Simulation summary

Compound	Symmetry	System	Theory	Formation energy E_f of the most favorable swap defect between two different elements [eV]
Y3Ru2Au	P4/mmm	-	r²SCAN	0.55
C15 yttrium dialuminide	-	-	r²SCAN	3.64
Y2In	P63/mmc	-	r²SCAN	2.05
Fe2Co3Al	P-3m1	elements: metals	r²SCAN	0.16
CuHg2GaSe4	I-4	elements: metals	r2SCAN+rVV10	0.21
Fe2Ir	I4/mmm	elements: metals	r²SCAN	0.69
ScFePd6	Fm-3m	-	r²SCAN	-0.32
EuRuIn5	P4/mmm	-	r²SCAN	2.35